DFT results

formula & space group & functional & result \\
\hline
Hf6In2S & Fm-3m, no. 225 & r2SCAN & S 3p orbital occupancy per atom 4.3; VBM-referenced center of mass of the occupied S 3p partial DOS -6.30 eV \\
CuCo2(AsO4)2 & P-1 & HSE06 & calculated band gap Eg 3.17 eV \\
Cl4F2Rb2Ta & C2/m, no. 12 & r2SCAN+rVV10 & F 2p orbital occupancy per atom 5.5; VBM-referenced center of mass of the occupied F 2p partial DOS -6.72 eV \\
Mn(VO)2(PO4)2·4H2O & I4/m, no. 87 & r2SCAN+U & largest magnetic moment from the spin density integrated over an atomic sphere 4.22 μB \\
GePtV6 & Pm-3, no. 200 & r2SCAN & magnetic moment 0.00 μB/atom \\
VWPt6 & P-6m2 & r2SCAN & shortest Pt–Pt bond length 2.69 Å; minimum V–Pt interatomic distance 2.76 Å; minimum W–Pt interatomic distance 2.76 Å \\
Co3O12Rh4 & Im-3, no. 204 & r2SCAN+U & log-log slope of magnetic moment versus volume 0.56; K 237 GPa \\
Ba4F6O & P4_2/nmc, no. 137 & r2SCAN & in-plane electron effective mass m*ab 0.62 m₀; me* along c 0.56 m₀ \\
IO6RaTl & P312, no. 149 & HSE06 & calculated direct gap Eg^dir 3.14 eV; calculated electronic band gap Eg with SOC included 3.08 eV; calculated lowest direct energy gap with spin–orbit effects 3.12 eV \\
K2PtTe2 & Immm, no. 71 & r2SCAN+rVV10 & average QTAIM charge of K 0.78 e; average QTAIM charge of Pt -0.55 e; average QTAIM charge of Te -0.51 e \\
Al3C3V4W2 & C2/c, no. 15 & r2SCAN & R at λ = 450 nm 48 %; R at λ = 550 nm 39 %; R at λ = 633 nm 45 %; R at λ = 650 nm 47 % \\
C20H18CdN2O10 & P-1, no. 2 & r2SCAN+rVV10 & shear modulus μ 7.3 GPa; Young's modulus 19.6 GPa; Poisson's ratio ν 0.35; volumetric mass density 1.88 g cm⁻³; K 17.0 GPa; universal anisotropy 6.5 \\
BrCl5Rb2Sn & I4mm, no. 107 & HSE06 & calculated band gap Eg 3.30 eV \\
Ba2ClF2I & P4mm, no. 99 & r2SCAN+rVV10 & E_form -3.45 eV atom⁻¹ \\
C7H7IN2O3 & P-1 & r2SCAN+rVV10 & calculated direct gap Eg^dir 1.73 eV; calculated electronic band gap Eg with SOC included 1.71 eV \\
FeRu5Sc2Si2 & P4/mbm, no. 127 & r2SCAN & Si 3p orbital occupancy per atom 2.7; centroid of the occupied Si 3p PDOS (EF = 0) -4.23 eV \\
CuP2Sc & P4/nmm, no. 129 & r2SCAN & E_form -0.89 eV atom⁻¹ \\
Ba3Ga2Pt & C2/c, no. 15 & r2SCAN & total DOS at the Fermi energy calculated with SOC 0.45 per eV per atom \\
Mn2MoV3 & P4/mmm, no. 123 & r2SCAN & real permittivity ε′ at 633 nm 0.68; imaginary dielectric function ε2(633 nm) 30 \\
FrN2Ta & I-42d, no. 122 & r2SCAN shifted to the HSE06 gap & n∞ 2.36; high-frequency dielectric constant 5.56; n(589 nm) 2.53; long-wavelength refractive-index anisotropy 0.000; birefringence Δn at 589 nm 0.001; reciprocal dispersive power 9.4 \\
BNbNi & Cmcm, no. 63 & r2SCAN & plasma energy ħω_p 3.32 eV; rms electron group velocity at EF 3.37 ×10⁵ m/s; λ × ρ0 16.4 ×10⁻¹⁶ Ω m²; lowest Drude plasma frequency 2.32 eV; plasma frequency along the direction where it is highest 3.85 eV; figure of merit ρλ along the optimal transport axis 11.8 ×10⁻¹⁶ Ω m² \\
AuPdV & C2/c, no. 15 & r2SCAN & V 3d orbital occupancy per atom 3.8; centroid of the occupied V 3d PDOS (EF = 0) -1.59 eV; Pd 4d orbital occupancy per atom 9.3; centroid of the occupied Pd 4d PDOS (EF = 0) -3.06 eV; Au 5d orbital occupancy per atom 9.6; centroid of the occupied Au 5d PDOS (EF = 0) -5.08 eV \\
HO3V & P2_1/m, no. 11 & r2SCAN+rVV10 & cell volume per atom 10.4 Å3/atom \\
AgBSe2 & P-1, no. 2 & r2SCAN+rVV10 & shear modulus μ 9.2 GPa; Young's modulus 23.4 GPa; Poisson's ratio ν 0.27; volumetric mass density 4.78 g cm⁻³; K 15.9 GPa; universal anisotropy 1.6 \\